Calculated properties

Crystal  Space group  Case  Theory  Remark  Specific surface energy [J/m2]
(10-10) AgAl4Ge2La surface  R-3m  3.7-Å-thick slab  PET-OMat-S (machine-learned potential)  -  1.0
(010) CoTa surface  Cmcm  12.4-Å-thick slab  HISS  doubtful: it includes the strain energy of another functional's geometry  3.2